Calculated properties

Formula  Space group  System  Functional  Remark  Result  experiment
NbWSi4  Amm2  +2.4% biaxial strain in the (010) plane  r2SCAN+rVV10  -  density of states within about 0.2 eV of the Fermi energy 0.551 states/eV per atom  -
HfWO4  P4/mmm  -  r2SCAN  -  density of states within about 0.2 eV of the Fermi energy 0.634 states/eV per atom  -
simple cubic antimony  -  under 2 GPa pressure  LDA  doubtful  density of states within about 0.2 eV of the Fermi energy 0.484 states/eV per atom  -
Al4TeSeP2  Fmm2  at 6 GPa  LDA  -  density of states within about 0.2 eV of the Fermi energy 0.322 states/eV per atom  -
Na3As-type Rb3As  P63/mmc  -2% biaxial strain in the (0001) plane  PBE  doubtful  density of states within about 0.2 eV of the Fermi energy 0.090 states/eV per atom  -
Ag2PtSn  F-43m  -  optB88-vdW  -  density of states within about 0.2 eV of the Fermi energy 0.353 states/eV per atom; mean magnitude of the group velocity on the Fermi surface 9.334 10⁵ m/s  -
Sn2PbSi  Pmm2  -0.75% biaxial strain in the (001) plane  LDA  doubtful  density of states within about 0.2 eV of the Fermi energy 0.053 states/eV per atom  -
Li3Al2Bi2  C2/m  -  PBEsol  -  density of states within about 0.2 eV of the Fermi energy 0.222 states/eV per atom  -
Cd2CrO4  I4/mmm  under 15 GPa pressure  PBEsol  -  density of states within about 0.2 eV of the Fermi energy 0.290 states/eV per atom; spin polarization P close to the Fermi level 80.22 %; max. atomic spin moment ms 1.343 Bohr magnetons  -
BaCaSb4  Pm  +1.6% biaxial strain in the (001) plane  PBE  doubtful  density of states within about 0.2 eV of the Fermi energy 0.230 states/eV per atom  -
ZnSc2S4  -  sheet  LDA  doubtful  density of states within about 0.2 eV of the Fermi energy 0.349 states/eV per atom  -
Cu6AlGa  Pmm2  -  PBE+D3  -  density of states within about 0.2 eV of the Fermi energy 0.311 states/eV per atom  -
PbHg3SeTe3  P4/mmm  under 6 GPa pressure  PBE  -  density of states within about 0.2 eV of the Fermi energy 0.383 states/eV per atom  -
ordered Ta0.5Nb0.5As0.25P0.75  Pmm2  +2.4% uniaxial deformation along [100], cell otherwise fixed  r2SCAN+rVV10  doubtful: the k-mesh, or the interpolation on it, may be too coarse  density of states within about 0.2 eV of the Fermi energy 0.111 states/eV per atom  -
Sr2RuNbO6  C2/m  +1% strain applied along the [010] axis  PBE  -  density of states within about 0.2 eV of the Fermi energy 0.315 states/eV per atom; spin polarization P close to the Fermi level -82.15 %; max. atomic spin moment ms 0.796 Bohr magnetons  -
La2CoO4  I4/mmm  +2% biaxial strain in the (001) plane  PBEsol  -  density of states within about 0.2 eV of the Fermi energy 0.415 states/eV per atom; spin polarization P close to the Fermi level -62.82 %; max. atomic spin moment ms 1.543 Bohr magnetons; avg. in-plane stress (+ = tension) 4.920 GPa  unstrained La2CoO4 (Cmce): ordered moment 2.9 μB (for Co)
Heusler MnFe2Si  -  +1% strain applied along the [111] axis  PBE  -  density of states within about 0.2 eV of the Fermi energy 1.003 states/eV per atom; mean magnitude of the group velocity on the Fermi surface 1.323 10⁵ m/s; spin polarization P close to the Fermi level 98.41 %; max. atomic spin moment ms 2.435 Bohr magnetons  -
Cu3Au-type Ni3Pt  -  -  PBEsol  -  density of states within about 0.2 eV of the Fermi energy 1.627 states/eV per atom; spin polarization P close to the Fermi level -64.64 %; arithmetic mean of the Voigt and Reuss shear moduli 102.4 GPa; VRH Young's modulus 268.4 GPa; C11 319.9 GPa; C12 194.3 GPa  -
ordered Hf0.75Zr0.25N  Pm-3m  -  PBEsol  -  density of states within about 0.2 eV of the Fermi energy 0.310 states/eV per atom  -
Zr2HfCN2  P3m1  -  r2SCAN  -  density of states within about 0.2 eV of the Fermi energy 0.276 states/eV per atom  -
Pd3TeSe5  P3m1  on the lattice of Pt3TeSe5  PBE+D3(BJ)  -  density of states within about 0.2 eV of the Fermi energy 0.431 states/eV per atom  -
Cs2AuTlI6  P4/mmm  under 8 GPa pressure  r2SCAN+D4  doubtful  density of states within about 0.2 eV of the Fermi energy 0.164 states/eV per atom  -
LaHg  Pm-3m  with the lattice vectors of LaZn  r2SCAN  -  density of states within about 0.2 eV of the Fermi energy 1.235 states/eV per atom; mean magnitude of the group velocity on the Fermi surface 3.923 10⁵ m/s  -
SbAlP2  R3m  -  SCAN  doubtful  density of states within about 0.2 eV of the Fermi energy 0.072 states/eV per atom  -
HfZr5Au2Ag  Fmm2  +3% equibiaxial strain in (001)  r2SCAN  -  density of states within about 0.2 eV of the Fermi energy 0.540 states/eV per atom; total energy per atom referenced to zero strain 12.66 meV atom⁻¹; avg. in-plane stress (+ = tension) 3.222 GPa  -
TiTaAl2  Pmmm  at 6 GPa  r2SCAN+rVV10  -  density of states within about 0.2 eV of the Fermi energy 0.542 states/eV per atom; mean magnitude of the group velocity on the Fermi surface 4.773 10⁵ m/s  -
PdAl4  Ccce  -  LDA  doubtful  density of states within about 0.2 eV of the Fermi energy 0.369 states/eV per atom  -
Mo  Im-3m  -  PBEsol  -  density of states within about 0.2 eV of the Fermi energy 0.630 states/eV per atom; mean magnitude of the group velocity on the Fermi surface 7.757 10⁵ m/s  -
ZrNbC  P2/m  -  PBE  -  density of states within about 0.2 eV of the Fermi energy 0.644 states/eV per atom  -
ordered Ge0.125Si0.875  R3  -  PBE  -  density of states within about 0.2 eV of the Fermi energy 0.098 states/eV per atom  -
Sn2GeSi  Pmm2  -  PBEsol  doubtful  density of states within about 0.2 eV of the Fermi energy 0.082 states/eV per atom  -
Cu6GaPb  Pmm2  -3% strain applied along the [100] axis  PW91  -  density of states within about 0.2 eV of the Fermi energy 0.286 states/eV per atom  -